Calculated properties

compound	symmetry	theory	result
Cd(NO3)Br	P1	at 0 K, r2SCAN+rVV10	largest clamped electro-optic coefficient 4.24 pm/V; highest clamped EO figure of merit n³r 26.3 pm/V; clamped (n³r/ε)_max with ε along the field 3.50 pm/V
Rb4SnSi2Te6	C2	at 0 K, r2SCAN	largest clamped electro-optic coefficient 7.83 pm/V; maximum clamped electro-optic figure of merit n³r 129.0 pm/V; largest clamped electro-optic figure of merit n³r/ε with ε along the field 7.58 pm/V
LiAuNb2O6	R3	at 0 K, r2SCAN+rVV10	largest clamped electro-optic coefficient 24.23 pm/V; highest clamped EO figure of merit n³r 357.6 pm/V; clamped (n³r/ε)_max with ε along the field 11.55 pm/V
ilmenite zinc tin trioxide	-	at 0 K, the Pockels tensor	largest clamped electro-optic coefficient 0.00 pm/V; largest clamped electro-optic figure of merit n³r/ε with ε along the field 0.00 pm/V; maximum clamped electro-optic figure of merit n³r 0.0 pm/V
Li4WO5	I4	at 0 K, r2SCAN	largest clamped electro-optic coefficient 6.42 pm/V; maximum clamped electro-optic figure of merit n³r 46.2 pm/V; largest clamped electro-optic figure of merit n³r/ε with ε along the field 3.60 pm/V
KInSiTe4	I-4	at 0 K, r2SCAN	largest clamped electro-optic coefficient 5.24 pm/V; highest clamped EO figure of merit n³r 86.0 pm/V; largest clamped electro-optic figure of merit n³r/ε with ε along the field 9.21 pm/V
CsBe2(BO3)F2 (cesium beryllium borate fluoride)	R32	at 0 K, r2SCAN	largest clamped electro-optic coefficient 0.42 pm/V; maximum clamped electro-optic figure of merit n³r 1.5 pm/V; largest clamped electro-optic figure of merit n³r/ε with ε along the field 0.29 pm/V
BaCaPCl	R3m	at 0 K, r2SCAN+rVV10	largest clamped electro-optic coefficient 6.41 pm/V; maximum clamped electro-optic figure of merit n³r 77.2 pm/V; largest clamped electro-optic figure of merit n³r/ε with ε along the field 5.65 pm/V
Rb3(SeO4)F	P-43m	at 0 K, r2SCAN	largest clamped electro-optic coefficient 2.37 pm/V; clamped (n³r/ε)_max with ε along the field 1.42 pm/V; highest clamped EO figure of merit n³r 7.9 pm/V
LiInGeTe4	I-4	at 0 K, r2SCAN+rVV10	largest clamped electro-optic coefficient 11.75 pm/V; highest clamped EO figure of merit n³r 310.6 pm/V; clamped (n³r/ε)_max with ε along the field 27.26 pm/V
RbBaIrH6	P4/nmm	at 0 K, the Pockels tensor	largest clamped electro-optic coefficient 0.00 pm/V; clamped (n³r/ε)_max with ε along the field 0.00 pm/V; highest clamped EO figure of merit n³r 0.00 pm/V
LaAgNb4O12	P2	at 0 K, r2SCAN	largest clamped electro-optic coefficient 38.50 pm/V; maximum clamped electro-optic figure of merit n³r 493.5 pm/V; largest clamped electro-optic figure of merit n³r/ε with ε along the field 7.48 pm/V
ZnCN2 (zinc carbodiimide)	I-4m2	at 0 K, r2SCAN	largest clamped electro-optic coefficient 2.03 pm/V; highest clamped EO figure of merit n³r 9.0 pm/V; clamped (n³r/ε)_max with ε along the field 0.91 pm/V
KSCN	Ima2	at 0 K, r2SCAN	largest clamped electro-optic coefficient 4.23 pm/V; highest clamped EO figure of merit n³r 19.5 pm/V; clamped (n³r/ε)_max with ε along the field 3.32 pm/V
RbGeIO6	P312	at 0 K, r2SCAN	largest clamped electro-optic coefficient 0.55 pm/V; highest clamped EO figure of merit n³r 3.0 pm/V; clamped (n³r/ε)_max with ε along the field 0.37 pm/V
CsNb2O5(OH)	Cc	at 0 K, r2SCAN	largest clamped electro-optic coefficient 28.55 pm/V; maximum clamped electro-optic figure of merit n³r 241.8 pm/V; largest clamped electro-optic figure of merit n³r/ε with ε along the field 8.72 pm/V
K3TlAl4Te8	Cc	at 0 K, r2SCAN	largest clamped electro-optic coefficient 6.35 pm/V; maximum clamped electro-optic figure of merit n³r 81.3 pm/V; largest clamped electro-optic figure of merit n³r/ε with ε along the field 7.92 pm/V
KSrIrH6	F-43m	at 0 K, r2SCAN	largest clamped electro-optic coefficient 4.65 pm/V; maximum clamped electro-optic figure of merit n³r 28.2 pm/V; largest clamped electro-optic figure of merit n³r/ε with ε along the field 3.74 pm/V
β-calcium tetrahydroborate	P42/m	at 0 K, the Pockels tensor	largest clamped electro-optic coefficient 0.00 pm/V; largest clamped electro-optic figure of merit n³r/ε with ε along the field 0.00 pm/V; maximum clamped electro-optic figure of merit n³r 0.0 pm/V
rhombohedral barium bismuth oxide	R-3	at 0 K, the Pockels tensor	largest clamped electro-optic coefficient 0.00 pm/V; clamped (n³r/ε)_max with ε along the field 0.00 pm/V; highest clamped EO figure of merit n³r 0.00 pm/V
SiS2	R3	at 0 K, r2SCAN	largest clamped electro-optic coefficient 3.67 pm/V; maximum clamped electro-optic figure of merit n³r 33.1 pm/V; largest clamped electro-optic figure of merit n³r/ε with ε along the field 5.35 pm/V
Ba6HfTi5O18	Amm2	at 0 K, r2SCAN+rVV10	largest clamped electro-optic coefficient 40.03 pm/V; maximum clamped electro-optic figure of merit n³r 452.6 pm/V; largest clamped electro-optic figure of merit n³r/ε with ε along the field 8.53 pm/V
YBeBO4	I-4	at 0 K, r2SCAN	largest clamped electro-optic coefficient 2.34 pm/V; maximum clamped electro-optic figure of merit n³r 14.6 pm/V; largest clamped electro-optic figure of merit n³r/ε with ε along the field 1.45 pm/V
Ag3AsI6	R3	at 0 K, r2SCAN+rVV10	largest clamped electro-optic coefficient 17.18 pm/V; highest clamped EO figure of merit n³r 269.5 pm/V; clamped (n³r/ε)_max with ε along the field 25.06 pm/V
Be(OH)2	P212121	at 0 K, r2SCAN	largest clamped electro-optic coefficient 0.66 pm/V; largest clamped electro-optic figure of merit n³r/ε with ε along the field 0.53 pm/V; maximum clamped electro-optic figure of merit n³r 2.5 pm/V
LaN (lanthanum mononitride)	R3m	at 0 K, r2SCAN+rVV10	largest clamped electro-optic coefficient 42.13 pm/V; maximum clamped electro-optic figure of merit n³r 1135.6 pm/V; largest clamped electro-optic figure of merit n³r/ε with ε along the field 17.25 pm/V
MoO2(TeO3)	P21	at 0 K, r2SCAN+rVV10	largest clamped electro-optic coefficient 21.46 pm/V; highest clamped EO figure of merit n³r 249.9 pm/V; clamped (n³r/ε)_max with ε along the field 11.78 pm/V
CsCO2N4	P-1	at 0 K, the Pockels tensor	largest clamped electro-optic coefficient 0.00 pm/V; largest clamped electro-optic figure of merit n³r/ε with ε along the field 0.00 pm/V; maximum clamped electro-optic figure of merit n³r 0.0 pm/V
Cs2Te3	Cmc21	at 0 K, r2SCAN+rVV10	largest clamped electro-optic coefficient 59.61 pm/V; highest clamped EO figure of merit n³r 1638.6 pm/V; clamped (n³r/ε)_max with ε along the field 134.71 pm/V
KAg2PS4	I-42m	at 0 K, r2SCAN	largest clamped electro-optic coefficient 4.93 pm/V; largest clamped electro-optic figure of merit n³r/ε with ε along the field 6.56 pm/V; maximum clamped electro-optic figure of merit n³r 60.5 pm/V
Na3LuSb2F12	Pc	at 0 K, r2SCAN	largest clamped electro-optic coefficient 4.14 pm/V; largest clamped electro-optic figure of merit n³r/ε with ε along the field 1.00 pm/V; maximum clamped electro-optic figure of merit n³r 17.1 pm/V
NaSnBr3 (sodium tin tribromide)	R3c	at 0 K, r2SCAN+rVV10	largest clamped electro-optic coefficient 61.77 pm/V; highest clamped EO figure of merit n³r 518.3 pm/V; clamped (n³r/ε)_max with ε along the field 24.65 pm/V